PBEsol gives C in place of Si at the (131) twin boundary in C54-phase TiSi2 (solute coverage 1.37 nm⁻², axes a < b < c) (remark: not checked against measurements) an E_seg at the most stable site vs. the same site type in bulk TiSi2 (negative if bound) of -1.38 eV.